formula; symmetry; functional; result
tetragonal CaYAlO4; I4mm, tetragonal; HSE06; "computed minimum direct energy gap 5.78 eV; mass density 4.69 g cm⁻³"
Mg2MnCuSi2; P4/nmm; r²SCAN; magnetic moment per atom 0.0 μ_B/atom